r²SCAN+rVV10 gives the 6-cation-layer unsupported (112) slab of anatase TiO$_{2}$ (space group I41/amd) (double-sided HCl adsorption, 1 per side per 29 Å² cell) (remark: not checked against measurements; sensitive to the arrangement of H; the k-mesh can miss a band edge) an electron affinity (from the bulk band edge, mean of both faces) of 6.17 eV.